According to ωB97M-V//PBE0-D3(BJ), the gas-phase reaction Zr(vinyl)(OMe)3 → ZrH(OMe)3 + C2H2 (remark: not checked against measurements) has a heat of reaction at 298 K (ΔH, negative if exothermic) of 174.0 kJ/mol, a Δ_rG (298 K, 1 bar) of 135 kJ/mol, a Δ_rG (500 K, 1 bar) of 106 kJ/mol and a Δ_rG (700 K, 1 bar) of 76 kJ/mol.
According to ωB97M-V//ωB97X-D3(BJ), gaseous TaMe4⁻ (anion of: tetramethyltantalum) has a multiplicity of the most stable spin state of 3.
At the TASK on r2SCAN geometries level, 1.56 at.% P-substituted Ge (Fd-3m, impurity density 6.8×10²⁰ cm⁻³) (periodic array of neutral dopants, at the undoped r2SCAN lattice, no spin-orbit coupling, conduction band edge taken at L) (remark: the same calculation in HSE06 missed its lab check; the sampled k-points may miss some valleys) shows an ε_F − ε_v of 1.137 eV, an energy upshift ΔE of the fundamental absorption edge of 0.474 eV, an optical effective mass of electrons m*_opt of 0.174 m_e and an ω_p (unscreened) of 2.33 eV.
At the r2SCAN+rVV10 level, a shorted capacitor of tetragonal (P4mm) PbTiO3 (001) between RuO2-ended SrRuO3(001) electrodes (17 cation planes thick, ending in PbO, cubic perovskite SrRuO3 strained to fit the film, abrupt single-domain model, with Ba in place of all the outermost cations at its top interface, at the bottom electrode) (remark: this method missed its lab check; carriers spilled into the film in r2SCAN+rVV10, so barriers and fields reflect a pinned band edge, not the interface; sensitive to spin; a band edge is near the Fermi level in r2SCAN+rVV10, so carriers may spill into the film; includes any change in the interface's bonding) shows a change in electron Schottky barrier height on polarization reversal (P away from minus toward the electrode) of 1.02 eV, a change in electron Schottky barrier height on polarization reversal, scaled to a thick film (P away from minus toward the electrode) of 1.81 eV and a λ_eff of 0.087 Å.
According to scalar-relativistic PBE0, the Be–Hf pair (neutral atoms, isolated) (lowest electronic state found, head-on collision, by centre-of-mass energy) (remark: not checked against measurements; lacks spin-orbit coupling, which matters here) has an internuclear separation at closest approach for E = 1 eV of 1.844 Å, an internuclear separation at closest approach for E = 3 eV of 1.623 Å, an internuclear separation at closest approach for E = 10 eV of 1.295 Å, an internuclear separation at closest approach for E = 30 eV of 1.042 Å and an internuclear separation at closest approach for E = 100 eV of 0.791 Å.
At the PBEsol on HSE06 geometries level, the Si_C–Hᵢ center in 4H-SiC (4H polytype, charge 0, spin 1/2, on the hexagonal site of C, about Cs symmetry, nucleus: Si with 1 H at 1.66 Å and 4 Si at 2.15 to 2.19 Å, part of the defect, 1.66 Å from the atom with the most spin) (remark: this charge is never the stable one) shows a net unpaired spin inside the atomic Voronoi polyhedron of 0.126 electrons.
At the transition-state theory on HSE06-D3(BJ)//r2SCAN+rVV10 level, the reaction AsH3(g) + H* → AsH2* + H2(g) (exchange with a surface group; the two bonds swap partners) at a surface Si atom at a step's edge on H-covered Si(001)-2×1 with unrebonded SB steps (4.73 nm² cell) (remark: not checked against measurements) shows a log10(rate/s⁻¹) per free site from the gas at 1 Torr, 400 °C of -10.3, a log10(rate/s⁻¹) per free site from the gas at 1 Torr, 600 °C of -7.2, a log10(rate/s⁻¹) per free site from the gas at 1 Torr, 800 °C of -5.2, a log10(rate/s⁻¹) per free site from the gas at 1 Torr, 1000 °C of -3.8, a log10[k(400 °C)/s⁻¹], starting from the adsorbed state of -3.1 and a log10[k(600 °C)/s⁻¹], starting from the adsorbed state of 0.3.
According to r2SCAN on r2SCAN+rVV10 geometries, the adsorbed product of the step O-Ru(C5H5)(CO)2* + H2O → O-Ru(OH)(CO)2* + CpH (earlier: RuCpEt(CO)2 binds at O-H and loses Et as C2H6) on α-cristobalite SiO₂(101) surface with 4.9 single silanol groups per nm² (coverage 0.61 per nm²) (remark: the product may have lower forms) has a change in vacuum level on adsorption (after minus before) of -0.32 eV.